Task: estimate the TASK on r2SCAN geometries result for Sb-doped GaN (P63mc, 6.25% of N sites substituted, 2.7×10²¹ cm⁻³) (periodic charge-neutral doping, pristine r2SCAN lattice constants, SOC not included) (remark: not checked against measurements; the valence band edge is ill-defined).
Answer: computed mean energy of the Sb p level in the gap (above the valence band edge) 0.42 eV, computed bottom of the Sb p level in the gap (above the valence band edge) -0.59 eV, computed top of the Sb p level in the gap (above the valence band edge) 0.93 eV, filling of the Sb p level in the gap 100 % and share on Sb of the Sb p level in the gap 37 %